Formula; Case; Method; Remark; Result
silicon; Ge–Te defect pair (Ge(Si)–Te(Si)), charge 0, atom: Te with 3 Si at 2.63 to 2.66 Å and 1 Ge at 2.76 Å, part of the defect; r2SCAN ΔSCF; "such values missed their lab check, which had only other elements; one k-point can split like atoms by about 0.3 eV; less sure, as charge may have moved towards the hole"; "core-level Te 3d binding-energy shift (relative to Te on Si's site at charge +2) -1.29 eV; final-state (screening) part of the Te 3d shift (relative to Te on Si's site at charge +2) -0.18 eV"
post-reactive complex for RuHCl3 + AlH3 → RuH2Cl2 + AlH2Cl (ligand exchange, gas phase); spin-zero state; ωB97X-D3(BJ); a ground state's spin is unsure; entropy at 298 K and 1 bar relative to the separated reactants -142.2 J/(mol K)
amorphous In-Ga-Zn oxide (In:Ga:Zn = 1:2:1); "Zn atom (bonded to 4 O and 1 H; to 4 O without the defect; 1.99 Å from the defect) at an O vacancy holding one H (charge +1; as H on metal; the missing O was bonded to 2 Ga and 1 Zn; nearest metals Ga at 1.7 Å, Zn at 2.2 Å, Ga at 2.9 Å, Ga at 3.0 Å and Zn at 3.3 Å)"; r2SCAN; "such values missed their lab check; a learned potential made the glass; includes a lasting rearrangement of the glass"; "quadrupole coupling C_Q of ⁶⁷Zn -26.0 MHz; field-gradient asymmetry η 0.52"
reaction Ru(PhEt)(chd)* → Ru(chd)* + PhEt* on Ru(0001) precovered with 7.5 CO per nm²; 1.59 nm² cell, PhEt: ethylbenzene, chd: 1,3-cyclohexadiene; harmonic transition-state theory on rev-vdW-DF2; "this method missed its lab check on clean surfaces' barriers; DFT didn't follow the whole path; the saddle is mainly another motion than the bond's breaking; may be too fast, as any rise to the separated fragments isn't counted"; "log10 of the forward rate constant in s⁻¹ (200 °C) 0.9; log10 of the forward rate constant in s⁻¹ (300 °C) 2.9; log10 of the forward rate constant in s⁻¹ (400 °C) 4.3"
MoSSe/MoSSe bilayer whose lower layer has its S side up and upper layer its S side down (Se-Mo-S then S-Mo-Se from the bottom), sliding from AbA BcB to AbA CaC; 2 GPa pressure applied perpendicular to the layers, first letter is the lowest site, anion sites in capitals; optB86b-vdW; "the same calculation in r2SCAN+rVV10 missed its lab check; sensitive to the choice of valence shells"; width of a shear domain wall (Frenkel-Kontorova model) 2.87 nm
subsurface interstitial O beneath the ferromagnetic Ni(100) surface; O: 1.8 at./nm², strongest-binding site 2.15–4.3 Å deep; rev-vdW-DF2; -; "largest displacement of a host atom 0.25 Å; strain energy of the host lattice 0.81 eV"
splitting of chemisorbed CH3N(CH3)CH2CH into adsorbed CH3N(CH3)CHCH and a hydrogen adatom on Al-terminated NiAl(100); -; optB88-vdW//rev-vdW-DF2; the same calculation in rev-vdW-DF2 missed its lab check; activation barrier from the adsorbed reactant 0.88 eV
bixbyite indium oxide; Ag at the In position (Ag(In)), charge -1, spin 1/2, on the In site with 6 O at a mean 2.19 Å, about C2 symmetry, nucleus: O with 3 In at 2.13 to 2.18 Å and 1 Ag at 2.29 Å, 2.29 Å from the atom with the most spin, mean of 2 alike; PBEsol on HSE06 geometries; -; "isotropic ¹⁷O hyperfine coupling a -29.1 MHz; axial ¹⁷O hyperfine coupling b (A∥ = a + 2b) -17.5 MHz; quadrupole coupling eQVzz/h of ¹⁷O 0.79 MHz; net spin on the atom (in its Voronoi cell) 0.113 electrons"